NaAuAl₂Se₄ in I4̄, no. 82 by DFT-r2SCAN (remark: doubtful: the cell and its end members may not have kept one structure) → energy of mixing from NaAlSe2 and AuAlSe2 in the I-42d structure 16.95 meV/atom